r2SCAN + T-matrix and Boltzmann transport predicts that lanthanum incorporated on the silicon sublattice in β-trisilicon tetranitride (charge state -1, off-site La (interstitial–vacancy-like), free-carrier scattering neglected, defect concentration 1×10²⁰ cm⁻³, directionally averaged) (remark: this method missed its lab check on dopants that give free carriers; the defect's scattering is probably a little low; this method makes the pure crystal's conductivity far too high) has an increase in thermal resistivity at room temperature of 13 m K/kW.